Simulation summary

Task: estimate the PBEsol result for LaAu3Cu2 (P6/mmm).
Answer: phonon-limited resistivity at 300 K 24 μΩ cm